DFT results

When Ti5S8 (C2/m) (+2.4% equibiaxial strain in (001)) is calculated with DFT (PBE), the density of states within about 0.4 eV of the Fermi level is 0.630 states/eV per atom, the energy relative to the unstrained cell is 9.693 meV/atom and the mean in-plane stress, positive in tension is 3.195 GPa.
When Ta5MoC6 (C2/m) (at 20 GPa) is calculated with DFT (PBEsol), the density of states within about 0.4 eV of the Fermi level is 0.324 states/eV per atom.
We ran DFT (PBEsol) on Nb5B6 (Cmmm) and found that its density of states within about 0.4 eV of the Fermi level is 0.278 states/eV per atom.
We ran PBE+D3(BJ) on WMoTe4 (Pm) ((001) in-plane biaxial strain of +3%, no out-of-plane cell relaxation) and found that its density of states within about 0.4 eV of the Fermi level is 0.372 states/eV per atom and its mean in-plane stress, positive in tension is 5.114 GPa.
We ran DFT (LDA) on MnFe2PtNi8 (Pmmm) (remark: doubtful) and found that its density of states within about 0.4 eV of the Fermi level is 1.014 states/eV per atom.
When Ti2NbCo8Cu (Pmm2) (+2% equibiaxial strain in (001)) is calculated with MS2, the density of states within about 0.4 eV of the Fermi level is 1.285 states/eV per atom.
We ran rVV10 on Ge2SbGaTe5 (P3m1) (ordered P3m1 structure with 40% unlike-atom pairs) and found that its density of states within about 0.4 eV of the Fermi level is 0.392 states/eV per atom and its energy relative to the P3m1 order with 20% unlike pairs is -1.002 meV/atom.
When Fe (γ (fcc)) is measured, the ordered moment is 0.7 μB (for Fe, precipitates in fcc copper, 1.5-4.6 K, neutron diffraction). We ran DFT (LDA) on iron (Fe) (I4/mmm) and found that its density of states within about 0.4 eV of the Fermi level is 1.409 states/eV per atom and its largest spin moment on one atom is 1.337 μB.
We ran DFT (PBEsol) on Ti2NbN3 (C2/m) ((001) in-plane biaxial strain of -3%, no out-of-plane cell relaxation) and found that its density of states within about 0.4 eV of the Fermi level is 0.404 states/eV per atom, its energy relative to the unstrained cell is 41.92 meV/atom and its mean in-plane stress, positive in tension is -24.37 GPa.
When Zr10AlGaPb6 (P-31m) is calculated with DFT (LDA), the density of states within about 0.4 eV of the Fermi level is 0.640 states/eV per atom.
We ran DFT (LDA) on Fe3Co3PtNi5 (Pm) and found that its density of states within about 0.4 eV of the Fermi level is 0.900 states/eV per atom, its spin polarisation near the Fermi level is -38.33 % and its largest spin moment on one atom is 2.752 μB.
When Nb2Re2Se7Te (Pm) (-1.5% equibiaxial strain in (001)) is calculated with PBE+D3(BJ), the density of states within about 0.4 eV of the Fermi level is 0.509 states/eV per atom, the energy relative to the unstrained cell is 5.990 meV/atom and the mean in-plane stress, positive in tension is -3.044 GPa.
When Li2TaNbN2Cl2 (P-6m2) is calculated with r²SCAN+D3(BJ)+SOC, the density of states within about 0.4 eV of the Fermi level is 0.384 states/eV per atom.
When HfZr7N8 (C2/m) is calculated with DFT (r2SCAN), the density of states within about 0.4 eV of the Fermi level is 0.314 states/eV per atom.
We ran WC on HfZr2NbO8 (Pmm2) (uniaxially strained by +3% along [100]) (remark: doubtful) and found that its density of states within about 0.4 eV of the Fermi level is 0.257 states/eV per atom.
We ran DFT (LDA) on IrCo2Cu2Al10 (P4mm) (+1% biaxial strain in the (001) plane) and found that its density of states within about 0.4 eV of the Fermi level is 0.445 states/eV per atom.